Compound, Space group, Case, expt., Functional, Remark, Result
an adatom of H on free-standing monolayer 1T-HfSe2, -, -, -, dielectric-dependent range-separated hybrid r2SCAN, depends on the cell's size; the same atoms are lower as another defect; one charge is never the lowest in HSE06 (negative U); such values missed their lab check, transition level above valence band (0/-1) 1.31 eV; transition level below conduction band (0/-1) 0.75 eV; transition level relative to the vacuum level (0/-1) -5.19 eV
gas-phase ion-pair formation e⁻ + Hdmae → dmae⁺ (rearranged) + H⁻ + e⁻, -, "parent molecule: 2-dimethylaminoethanol, dmae: 2-dimethylaminoethoxyl radical", -, CCSD(T)//ωB97X-D3(BJ), not checked against measurements, thermochemical threshold energy at 0 K 8.53 eV
orthorhombic TiSi, No. 62, "F at a vacancy trap on the Ti sublattice, F coordination: 3 Ti + 3 Si", -, PBEsol on rescaled r2SCAN geometries, not checked against measurements, "binding energy of interstitial F to the vacancy (positive if they attract, without zero-point energy) 1.44 eV; binding energy of interstitial F to the vacancy (positive if they attract, with zero-point energy from r2SCAN) 1.46 eV"
a shorted capacitor of wurtzite Al0.86Sc0.14N (0001) between Mo(111) electrodes, -, "8 cation planes thick, ordered alloy with zigzag chains of the rarer cation, bcc Mo strained to fit the film, abrupt single-domain model, planes counted from the interface that the polarization points away from", -, r2SCAN+rVV10, not checked against measurements; the electrode is strained by up to 5.8%, density of states at the Fermi level in cation plane 7 0.0044 per eV per cation; density of states at the Fermi level in cation plane 8 0.040 per eV per cation
monoclinic InGaZnO₄, No. 10, "Pt substitutional on Ga (PtGa), Ga and Zn ordered in rows, charge 0, spin 1/2, about Cs symmetry, nucleus: O with 1 Ga at 1.83 Å, 1 Zn at 2.01 Å and 1 Pt at 2.02 Å, 2.02 Å from the atom with the most spin, mean of 2 alike", -, r2SCAN on HSE06 geometries, -, quadrupole coupling eQVzz/h of ¹⁷O 5.90 MHz; net spin on the atom (in its Voronoi cell) 0.046 electrons
gas-phase reaction ZnMe(NiPr2) → ZnHMe + iPrN=CMe2, -, -, -, transition-state theory on r2SCAN-D4//PBE0-D3(BJ), not checked against measurements, log10 of the high-pressure rate constant in s⁻¹ (200 °C) -3.8; log10 of the high-pressure rate constant in s⁻¹ (300 °C) -0.8; log10 of the high-pressure rate constant in s⁻¹ (400 °C) 1.3
H₃O⁺-mediated Si–O bond hydrolysis in Si(OH)₂F–OSi(OH)₃ (SiO₂ cluster model) in aqueous solution, -, "associative pathway, 3 additional explicit waters, etchant concentration 1 mol/L", -, r2SCAN-D4/SMD//B3LYP-D4, "this method missed its lab check; the change with temperature is unreliable; probably too high, as the hydronium must stay beside the bond", "log10 of the Eyring rate per bond in s⁻¹ (80 °C, 1 mol/L of etchant) 0.5; log10 of the Eyring rate per bond in s⁻¹ (160 °C, 1 mol/L of etchant) 0.6"
pristine Ru(0001) surface, -, "reaction WF5* → WF4* + F* (further dissociation; following WF6 → WF5* + F*; the grafted W is bonded to three Ru of the surface), periodic surface cell, 1.01 nm²", -, transition-state theory on r2SCAN+rVV10, not checked against measurements, log10 of the rate constant of crossing the barrier in s⁻¹ (100 °C) 10.1; log10 of the rate constant of crossing the barrier in s⁻¹ (200 °C) 10.7; log10 of the rate constant of crossing the barrier in s⁻¹ (300 °C) 11.2; log10 of the rate constant of crossing the barrier in s⁻¹ (400 °C) 11.5
wurtzite ZnO alloyed with Ca at 50% of the cation sites, -, "zero pressure, single Zn₂₄Ca₂₄O₄₈ SQS realization, lowest switching path found with all atoms free to move independently, 48 f.u.", -, HSE06 on r2SCAN+rVV10 geometries, not checked against measurements, switching barrier 15.9 meV per formula unit
4H-SiC, -, "Be substitutional on C (BeC), at a cubic (k) C lattice site, total spin moment 1 μB in the -1 charge state and 0 μB in the -2 charge state", "SiC (phase not stated): defect level above the valence band 0.62 eV (for Be, acceptor, second of two levels, thermal activation energy at low concentration), defect level above the valence band 0.6 eV (for Be, acceptor, second of two levels, simplified model analysis, Hall measurements)", DFT (r2SCAN), the same atoms are lower as another defect; this method missed its lab check, transition level above valence band (-1/-2) 1.91 eV; transition level below conduction band (-1/-2) 0.70 eV
gas-phase dissociative electron attachment e⁻ + SiCl3(dmae) → SiCl3 + dmae⁻, -, dmae: 2-dimethylaminoethoxo, -, ωB97M-V//ωB97X-D3(BJ), not checked against measurements, thermochemical threshold energy at 0 K 3.39 eV
RhF* + H* → Rh* + HF* on Rh(111), -, -, -, rev-vdW-DF2, this method puts whole depositions too far uphill, reaction energy (each species adsorbed separately) 0.85 eV
the third transition state in the aqueous cleavage of the Si-O bond of SiF3-OSi(NH2)3 (a cluster model of silicon oxynitride) by acid hydrolysis with H3O⁺, -, "3 further explicit waters, etchant at 1 mol/L, associative path; at this point: H transfer", -, ωB97M-V/SMD//B3LYP-D4, -, Si-O Wiberg bond order (bond to the leaving group) 0.40; intrinsic atomic orbital charge on the central Si 2.02 e; intrinsic atomic orbital charge on the leaving O -0.90 e
"OH-terminated SiO₂(101) (α-cristobalite, single silanols, 4.9 OH nm⁻²)", -, "etch step (*O)3Si(CF3) + HCl(g) → (*O)2SiCl(CF3) + *OH (HCl breaking the Si-O back bond), supercell cross-section 1.63 nm²", -, r2SCAN+rVV10, -, length of the new Si-Cl bond in the product 2.06 Å; length of the new O-H bond in the product 0.97 Å
amorphous In-Ga-Zn oxide (In:Ga:Zn = 10:1:1), -, "O atom (bonded to 3 In and 1 Zn; 2.70 Å from the defect) at an O vacancy holding two H (charge 0; as two H on metals; the missing O was bonded to 3 In and 1 Zn; nearest metals In at 2.1 Å, In at 2.2 Å, Zn at 2.3 Å, In at 3.1 Å and In at 3.2 Å)", -, LAK on r2SCAN geometries, such values missed their lab check; a learned potential made the glass, quadrupole coupling C_Q of ¹⁷O 1.63 MHz
interstitial hydrogen in amorphous indium gallium zinc oxide (In:Ga:Zn = 2:1:1), -, "171-atom supercell, sample 6", -, HSE06 (relaxed in HSE06), "a learned potential made the glass; the activation energy is too high, to judge by measurements", long-range migration barrier from the deepest site (charge +1) 1.26 eV
cubic Pt, No. 225, "free-standing (111) slab, 0.68 nm thick,, at 300 K, for charge transport in the [12̄1] direction in a slab of 3 atomic planes", -, PBEsol + non-self-consistent spin-orbit coupling, not checked against measurements, ballistic conductance per width (Fermi level shifted by -0.2 eV) 14.0 G₀/nm; ballistic conductance per width (Fermi level shifted by -0.1 eV) 14.1 G₀/nm; ballistic conductance per width (Fermi level shifted by +0.1 eV) 13.3 G₀/nm; ballistic conductance per width (Fermi level shifted by +0.2 eV) 13.7 G₀/nm
substitutional Cl on the O site in amorphous In-Zn-O (In:Zn = 2:1), -, "n-type limit (E_F at the CBM), ½Cl₂ and ½O₂ reservoirs, O site with pre-defect bonds to In of 2.10, 2.18, 2.26 and 2.26 Å", -, hybrid DFT (HSE06), a learned potential made the glass; not checked against measurements; one site in one model, formation energy (charge +1) 0.80 eV
the aqueous equilibrium [Si(H2SiO4)(OH)3]⁻ ⇌ [SiO(H2SiO4)(OH)2]²⁻ + H⁺, -, "ligand, in any protonation state: silicate", -, PBE0-D3(BJ)/SMD//B3LYP-D4 with no outer waters and a literature proton hydration energy, the same calculation in ωB97M-V/SMD missed its lab check; the method's mean absolute error on like measurements is 4.1 log units, pKa at 25 °C 18.0
gaseous ZnH(OH), -, name: hydrido(hydroxo)zinc, -, r2SCAN-D4//ωB97X-D3(BJ), not checked against measurements; the ion is at best metastable, adiabatic electron affinity -0.05 eV; anion vertical detachment energy 0.66 eV
"β-Si₃N₄(0001) with mixed OH/NH termination (6.0 and 6.0 groups per nm², respectively)", -, "reaction OH* + BuSH → SBu* + H2O (BuSH = butanethiol), A = 1.50 nm², P = 10 Pa", -, transition-state theory on ωB97M-V//r2SCAN+rVV10, r2SCAN+rVV10 missed its lab check on sticking probabilities; the slab has a lower form, "log10 of the net rate per site in s⁻¹, ignoring competing reactions (150 °C) -25.9; log10 of the net rate per site in s⁻¹, ignoring competing reactions (250 °C) -21.3; log10 of the net rate per site in s⁻¹, ignoring competing reactions (350 °C) -18.1; log10 of the net rate per site in s⁻¹, ignoring competing reactions (450 °C) -15.8"
NiSi, Pnma, "Al-O pair (Al on Si's site and O off-centre on a vacant Ni site), MnP type structure, 96-site supercell, 3.64 Å apart, on lattice sites 4.09 Å apart, sharing no host neighbours, O beside 3 Si", -, PBEsol on rescaled r2SCAN geometries, not checked against measurements; may include binding to the vacancy beside O, binding energy (positive if they attract) 0.006 eV
amorphous Al₂O₃ bearing 7.2 OH groups per square nanometer, -, "F atom (bonded to Al of the surface) of reacted MoF6 (split into F5MoO (with O from the slab, with no bond to the surface) and F (on Al)), surface coverage 0.90 nm⁻²", -, HSE06 ΔSCF on r2SCAN+rVV10 geometries, "not checked against measurements; one small patch, and a learned potential made the glass; the surface is metastable, as it has a lower form; includes a rearrangement of the slab; other products may be lower", core-level F 1s binding-energy shift (relative to F bonded to Mo in gaseous MoF6) -3.58 eV
amorphous ternary oxide containing gallium and zinc in a mole ratio of 2 to 1, -, "O atom (bonded to 3 Ga; 3.27 Å from the defect) at interstitial H (charge +1; as a hydroxyl; nearest metals Ga at 2.4 Å, Ga at 2.5 Å, Zn at 2.8 Å, Zn at 2.9 Å and Zn at 3.3 Å)", -, DFT (r2SCAN), such values missed their lab check; a learned potential made the glass; includes a lasting rearrangement of the glass, quadrupole coupling C_Q of ¹⁷O 5.09 MHz; field-gradient asymmetry η 0.31